Simulation summary

reaction CoCl2* + Al* → AlCl* + CoCl* on Al/Co-terminated CoAl(110) precovered with 14.3 Al per nm², in-plane cell area 0.91 nm²
functional: harmonic transition-state theory on r2SCAN+rVV10//rev-vdW-DF2
remark: the same calculation in rev-vdW-DF2 missed its lab check on clean surfaces' barriers; an adsorbed state may be short-lived; it may split as it lands; the barrier may be too low, as DFT didn't follow the whole path; DFT didn't follow the whole path; the slab's lower magnetic state isn't used; may be too fast, as any rise to the separated fragments isn't counted
log10 of the forward rate constant in s⁻¹ (200 °C, per site at unit coverages): 10.4
log10 of the forward rate constant in s⁻¹ (300 °C, per site at unit coverages): 10.8
log10 of the forward rate constant in s⁻¹ (400 °C, per site at unit coverages): 11.1